First-principles data

Formula, Space group, Functional, Energy loss at the strongest EEL peak by time-dependent density functional theory [eV]
Re2Si, Pnma, time-dependent r2SCAN, 26.0
hexagonal BaVSe3, P6_3/mmc, time-dependent r2SCAN, 22.9
SrAl2Sb2O7, R32, time-dependent r2SCAN, 20.2
AlSiS4, C2/m, time-dependent LDA, 19.2